Within r²SCAN+rVV10, the etch step (*O)2SiF2 + HF(g) + H2O(g) → (*O)SiF3 + *OH + H2O(g) (HF breaking the Si-O back bond, with H2O as the proton's relay) on (0001)-oriented α-quartz (SiO2) with surface fluorine at an areal density of 9.7 atoms/nm² (supercell cross-section 1.44 nm²) is found to have a ZPE correction to the coadsorption energy of both molecules before reaction of 0.17 eV.